DFT results

With DFT (LDA), we obtain for τ-manganese aluminum a density of states within about 0.2 eV of the Fermi level of 0.516 states/eV per atom, a mean Fermi velocity of 4.814 10⁵ m/s, a spin polarisation near the Fermi level of -39.35 %, a shear modulus (Hill average) of 92.84 GPa, a Young's modulus (Hill average) of 232.0 GPa and an elastic constant C11 of 332.0 GPa. Calculations on copper indium oxide (CuInO<sub>2</sub>) (#99) with DFT-PBE yield a density of states within about 0.2 eV of the Fermi level of 0.366 states/eV per atom and a mean Fermi velocity of 4.900 10⁵ m/s.